Simulation summary

BeCdSn2P4 (beryllium cadmium tin phosphide) (I-4, no. 82) by r²SCAN → elastic constant (C11) 107 GPa, elastic constant (C12) 52.7 GPa, elastic constant (C13) 53.3 GPa, elastic constant (C33) 113 GPa, elastic constant (C44) 52.9 GPa, elastic constant (C66) 52.8 GPa
TaCrLaCaO6 (Pc, no. 7) by r2SCAN+U and HSE06 → elastic constant (C44) 69.2 GPa, elastic constant (C55) 58.1 GPa, elastic constant (C66) 86.3 GPa, elastic constant (C15) -17.1 GPa, elastic constant (C25) -10.5 GPa, elastic constant (C35) 5.0 GPa
MnIn2TiO6 (manganese indium titanium oxide) (R3, no. 146) by r2SCAN+U and HSE06 → elastic constant (C15) 3.3 GPa
CsMoO6I (Pna21, no. 33) by r²SCAN → elastic constant (C44) 21.8 GPa, elastic constant (C55) 18.2 GPa, elastic constant (C66) 13.2 GPa
Y2MgSnO6 (yttrium magnesium tin oxide) (R3, no. 146) by r²SCAN → elastic constant (C15) 2.2 GPa
Mg3Cr2O8 (magnesium chromium oxide) (C2221, no. 20) by r2SCAN+U and HSE06 → elastic constant (C11) 203 GPa, elastic constant (C12) 71.3 GPa, elastic constant (C13) 73.9 GPa, elastic constant (C22) 228 GPa, elastic constant (C23) 80.8 GPa, elastic constant (C33) 205 GPa
CaLa2HfO6 (R3) by r²SCAN → elastic constant (C15) 6.5 GPa
WNiDyNaO6 (P21, no. 4) by r2SCAN+U and HSE06 → elastic constant (C46) -0.6 GPa
Ag2GeTe2Se (Cmc21, no. 36) by r2SCAN+rVV10 and r2SCAN → elastic constant (C11) 63.9 GPa, elastic constant (C12) 42.1 GPa, elastic constant (C13) 36.8 GPa, elastic constant (C22) 68.0 GPa, elastic constant (C23) 34.8 GPa, elastic constant (C33) 75.7 GPa
MgBeSn2As4 (I-4) by r2SCAN+rVV10 and r2SCAN → elastic constant (C16) -1.0 GPa
In2Cu2SiS6 (Cc, no. 9) by r²SCAN → elastic constant (C11) 93.1 GPa, elastic constant (C12) 26.5 GPa, elastic constant (C13) 30.1 GPa, elastic constant (C22) 85.3 GPa, elastic constant (C23) 26.3 GPa, elastic constant (C33) 89.2 GPa
InGa2N3 (indium gallium nitride) (Cc, no. 9) by r²SCAN → elastic constant (C11) 323 GPa, elastic constant (C12) 118 GPa, elastic constant (C13) 86.8 GPa, elastic constant (C22) 323 GPa, elastic constant (C23) 90.2 GPa, elastic constant (C33) 338 GPa
MgZrPd2Sb2 (magnesium zirconium palladium antimonide) (I-42d, no. 122) by r²SCAN → elastic constant (C11) 159 GPa, elastic constant (C12) 85.0 GPa, elastic constant (C13) 82.2 GPa, elastic constant (C33) 157 GPa, elastic constant (C44) 58.2 GPa, elastic constant (C66) 53.6 GPa
Ba2NbO9P2F (P21, no. 4) by r²SCAN → elastic constant (C44) 48.7 GPa, elastic constant (C55) 15.3 GPa, elastic constant (C66) 21.8 GPa, elastic constant (C15) 1.2 GPa, elastic constant (C25) 3.1 GPa, elastic constant (C35) 2.2 GPa
CuInGa4Se8 (P-42m) by r2SCAN+rVV10 and r2SCAN → elastic constant (C11) 71.1 GPa, elastic constant (C12) 47.2 GPa, elastic constant (C13) 32.1 GPa, elastic constant (C33) 64.7 GPa, elastic constant (C44) 30.8 GPa, elastic constant (C66) 46.8 GPa
Ga3Sr3Ge2SbO14 (P321, no. 150) by r²SCAN → elastic constant (C11) 154 GPa, elastic constant (C12) 74.8 GPa, elastic constant (C13) 77.2 GPa, elastic constant (C33) 205 GPa, elastic constant (C44) 52.0 GPa, elastic constant (C14) -6.7 GPa
Cd2HgTe2Se (Cmc21, no. 36) by r2SCAN+rVV10 and r2SCAN → elastic constant (C11) 63.8 GPa, elastic constant (C12) 38.7 GPa, elastic constant (C13) 32.1 GPa, elastic constant (C22) 63.6 GPa, elastic constant (C23) 32.7 GPa, elastic constant (C33) 76.1 GPa
Ba5B3O9CN (C2221, no. 20) by r²SCAN → elastic constant (C44) 19.4 GPa, elastic constant (C55) 22.0 GPa, elastic constant (C66) 16.3 GPa
VO2F (Cc, no. 9) by r²SCAN → elastic constant (C46) -29.3 GPa
SrAg2TiS4 (I222) by r²SCAN → elastic constant (C11) 85.5 GPa, elastic constant (C12) 40.7 GPa, elastic constant (C13) 37.9 GPa, elastic constant (C22) 56.8 GPa, elastic constant (C23) 33.7 GPa, elastic constant (C33) 61.7 GPa
Ba3Mo2O8 (C2) by r2SCAN+U and HSE06 → elastic constant (C11) 75.7 GPa, elastic constant (C12) 37.4 GPa, elastic constant (C13) 36.8 GPa, elastic constant (C22) 91.1 GPa, elastic constant (C23) 46.8 GPa, elastic constant (C33) 132 GPa
BiRhTe (bismuth rhodium telluride) (P213, no. 198) by r²SCAN → elastic constant (C11) 204 GPa, elastic constant (C12) 52.6 GPa, elastic constant (C44) 50.4 GPa
AgCuAl2Te4 (silver copper aluminum telluride) (I-42m, no. 121) by r2SCAN+rVV10 and r2SCAN → elastic constant (C11) 73.3 GPa, elastic constant (C12) 48.2 GPa, elastic constant (C13) 45.6 GPa, elastic constant (C33) 72.8 GPa, elastic constant (C44) 27.6 GPa, elastic constant (C66) 30.0 GPa
CrSnRuO6 (chromium tin ruthenium oxide) (P42nm, no. 102) by PBEsol+U → elastic constant (C11) 249 GPa, elastic constant (C12) 199 GPa, elastic constant (C13) 152 GPa, elastic constant (C33) 435 GPa, elastic constant (C44) 102 GPa, elastic constant (C66) 202 GPa
Ba3MgMo2O9 (barium magnesium molybdenum oxide) (C2, no. 5) by r2SCAN+U and HSE06 → elastic constant (C44) 76.0 GPa, elastic constant (C55) 73.1 GPa, elastic constant (C66) 79.9 GPa, elastic constant (C15) 12.0 GPa, elastic constant (C25) -7.3 GPa, elastic constant (C35) 5.1 GPa
gamma-FeO2H (Cmc21, no. 36) by r2SCAN+U+rVV10 and HSE06 → elastic constant (C44) 71.6 GPa, elastic constant (C55) 73.6 GPa, elastic constant (C66) 18.0 GPa
In3AsTeSe2 (Cm, no. 8) by r2SCAN+rVV10 and r2SCAN → elastic constant (C11) 66.9 GPa, elastic constant (C12) 13.6 GPa, elastic constant (C13) 18.9 GPa, elastic constant (C22) 69.3 GPa, elastic constant (C23) 19.2 GPa, elastic constant (C33) 48.6 GPa
PtSnO4 (platinum tin oxide) (I41md, no. 109) by r²SCAN → elastic constant (C11) 456 GPa, elastic constant (C12) 28.8 GPa, elastic constant (C13) 170 GPa, elastic constant (C33) 498 GPa, elastic constant (C44) 102 GPa, elastic constant (C66) 20.6 GPa
Ga8As7P (F-43m, no. 216) by r²SCAN → elastic constant (C11) 120 GPa, elastic constant (C12) 51.4 GPa, elastic constant (C44) 61.8 GPa
Al2SrSiO3N2 (P212121, no. 19) by r²SCAN → elastic constant (C44) 68.2 GPa, elastic constant (C55) 62.5 GPa, elastic constant (C66) 82.2 GPa
GeVMoO6 (Pc, no. 7) by r2SCAN+U and HSE06 → elastic constant (C44) 134 GPa, elastic constant (C55) 133 GPa, elastic constant (C66) 220 GPa, elastic constant (C15) -7.9 GPa, elastic constant (C25) 1.5 GPa, elastic constant (C35) -3.2 GPa
Ba4PdP2 (I-42d) by r2SCAN+rVV10 and r2SCAN → elastic constant (C11) 72.5 GPa, elastic constant (C12) 16.2 GPa, elastic constant (C13) 15.8 GPa, elastic constant (C33) 66.6 GPa, elastic constant (C44) 15.6 GPa, elastic constant (C66) 13.8 GPa